Crystal	Symmetry	Theory	Result
TlScI₄	C2/m	r²SCAN+rVV10	hole mass (at 13° from c) 0.27 m_e; hole mass (along b) 1.3 m_e; hole mass (at 13° from the normal to the bc plane) 1.8 m_e
AgMo₆S₈	R3̄	r2SCAN	mean Bader charge (Ag) 0.52 e; mean Bader charge (Mo) 1.06 e; mean Bader charge (S) -0.86 e
BiBr2F	Immm	r²SCAN+rVV10	volume 29.5 Å³ per atom
C₆H₆NO₈PrS	P1̄	r²SCAN+rVV10	elastic constant (C44) 23.1 GPa; elastic constant (C55) 14.8 GPa; elastic constant (C66) 8.5 GPa; elastic constant (C14) 3.7 GPa; elastic constant (C15) -1.7 GPa; elastic constant (C16) -2.3 GPa
BaAuTeF	P4/nmm	r²SCAN+rVV10 shifted to the HSE06 gap	theoretical onset above band gap 0.43 eV; onset of direct absorption at 10 per μm 2.77 eV; direct absorption at 589 nm 2.2 per μm; efficiency of an ideal solar cell 0.5 μm thick by direct absorption 18.1 %
Hf₂CTe	P6₃/mmc	r2SCAN	interband ε2 (0.5 eV) 39; interband ε2 (0.75 eV) 36; interband ε2 (1 eV) 28; interband ε2 (1.25 eV) 25; interband ε2 (1.5 eV) 21; interband ε2 (2 eV) 14
CrRh₅Pt₂	I4/mmm	r2SCAN	interband ε2 (3 eV) 18; interband ε2 (5 eV) 4.6
Yb₂Ni₁₂As₇	P6̄	r2SCAN	energy of formation -0.53 eV per atom
Tl₃NiMn₂F₉	P3̄m1	r²SCAN+U	distance to the next valence band of its spin 0.00 eV
Cu₂SbF₈	C2/m	HSE06	sizes of the largest moments within atomic spheres (Cu) 0.44 μB
Rb₂GeS₃	C2/m	r²SCAN+rVV10	nearest neighbours (Ge–S) 2.16 Å; nearest neighbours (Rb–S) 3.24 Å
Sc₅Cu₂Bi	I4/mcm	r2SCAN	mean Bader charge (Sc) 1.32 e; mean Bader charge (Cu) -2.15 e; mean Bader charge (Bi) -2.12 e
SmCo₁₂B₆	R3̄m	r2SCAN	volume 9.8 Å³ per atom
Sr₃ZnCoO₆	C2/c	r²SCAN+U shifted to the HSE06 gap	onset of direct absorption at 1 per μm 3.06 eV; theoretical onset above band gap 0.19 eV; onset of direct absorption at 10 per μm 3.52 eV; direct absorption at 589 nm 0.00 per μm; efficiency of an ideal solar cell 0.5 μm thick by direct absorption 3.8 %
Zr₃Fe₈Cu	R3m	r2SCAN	states at the Fermi level per eV per atom of its element (Zr 4d) 0.66; states at the Fermi level per eV per atom of its element (Fe 3d) 0.58; states at the Fermi level per eV per atom of its element (Cu 3d) 0.23
Ca₂Au₃Sb	Pmm2	r2SCAN	states at Fermi level with spin-orbit coupling 0.35 per eV per atom